According to PBEsol, MgMnF4 in Cmmm has an average electron effective mass of 0.51 m_0.
At the PBE level, MgLa2TiO6 in P21/c shows an average electron effective mass of 2.26 m_0.
At the GFN1-xTB (tight binding) level, an atomically thin sheet of PtSe2 shows an average electron effective mass of 0.44 m_0.
According to PBEsol, O3-LiCoO2 (-0.5% biaxial strain in the (11-20) plane) (remark: doubtful) has an average electron effective mass of 1.53 m_0.
According to optB88-vdW, Sr2TiSnO6 in I4/m (-3% biaxial strain in the (100) plane) (remark: doubtful) has an average electron effective mass of 0.62 m_0.
At the PBE level, TiSiO4 in Cmmm shows an average electron effective mass of 0.83 m_0.
According to r2SCAN+rVV10, SiGe in Cm (+3% biaxial strain in the (001) plane, other dimensions held) has an average electron effective mass of 0.15 m_0.
According to PBE, KAuSeO6 in P312 (at 12 GPa) (remark: doubtful) has an average electron effective mass of 2.74 m_0.
According to PBEsol, Ag3Cl2Br in P-6m2 has an average electron effective mass of 0.22 m_0.
According to PBEsol, Y2In3N5 in R-3m (on the lattice of Y2Sc3N5) has an average electron effective mass of 0.18 m_0.
At the PBE+D3(BJ) level, Al2SeS in P-6m2 shows an average electron effective mass of 0.81 m_0.
At the vdW-DF2 level, MoSeTe in R3m shows an average electron effective mass of 1.00 m_0.
According to PBE+D3(BJ), In2NBr in R3m has an average electron effective mass of 0.10 m_0.
According to PBE+D3, GaAlP2 in P3m1 (+1.5% uniaxial strain along [11-20]) has an average electron effective mass of 0.41 m_0.
At the optB88-vdW level, Sn4S2TeSe in Pm (remark: doubtful: the k-points may have missed a band edge, or a crossing of bands) shows an average electron effective mass of 0.34 m_0.
At the PBE level, a sheet of Sn2NBr (+1.6% uniaxial strain in its plane, at right angles to a shortest lattice vector) (remark: doubtful) shows an average electron effective mass of 0.29 m_0.
According to r2SCAN, WMoO6 in Pmm2 (remark: doubtful) has an average electron effective mass of 0.24 m_0.
According to PBE, hexagonal CsMgCl3 (+0.75% uniaxial strain along [0001]) has an average electron effective mass of 0.38 m_0.
At the PBE level, Ca5CdO6 in Cm shows an average electron effective mass of 0.43 m_0.
At the PBE+D3 level, CdP2 in P21/c shows an average electron effective mass of 0.23 m_0.
According to LDA, InGaSSe in R3m (-1.5% uniaxial strain along [11-20]) has an average electron effective mass of 0.12 m_0.
According to r2SCAN, B3N2P in Imm2 has an average electron effective mass of 0.33 m_0.
At the rev-vdW-DF2 level, Sc3InN4 in P-43m (+0.5% biaxial strain in the (111) plane) shows an average electron effective mass of 0.32 m_0.
According to PBE, SrBPF10 in P-62m has an average electron effective mass of 0.71 m_0.
At the r2SCAN level, K2TiCl6 in P21/c (remark: doubtful) shows an average electron effective mass of 2.93 m_0.
At the PBEsol+D3(BJ) level, Cd5S3Te2 in I-4m2 shows an average electron effective mass of 0.08 m_0.
According to r2SCAN, 2H-SiC in P63mc (-1.5% uniaxial strain along [0001], other dimensions held) has an average electron effective mass of 0.35 m_0. In experiments on unstrained SiC (6H, P63mc), the electron mass is 0.69 m_e.
At the r2SCAN level, Sc2InGa2N5 in Immm shows an average electron effective mass of 0.55 m_0.
At the r2SCAN level, InGa3Al2P6 in P3m1 shows an average electron effective mass of 0.40 m_0.
At the mBJ level, In2AlP2As in Imm2 shows an average electron effective mass of 0.14 m_0.
According to LDA+U, LiBiV4O12 in P-1 (at 2.5 GPa) (remark: doubtful) has an average electron effective mass of 2.10 m_0.
At the AM05 level, MgHgF4 in Cmmm shows an average electron effective mass of 0.50 m_0.